{"formula": "Si₂H₆(ads) on Mo(321) with an initial acetylacetonate coverage of 1.8 per nm²", "case": "1.67 nm² cell, acac: acetylacetonate", "xc": "rev-vdW-DF2", "remark": "an adsorbed state may be short-lived; only a state on top of the layer, and a chemisorbed one may have been missed; it may split as it lands; the layer has a lower arrangement that the search missed", "longest Si-H bond length within the adsorbate [Å]": 1.50, "Si-Si bond length within the adsorbate [Å]": 2.34}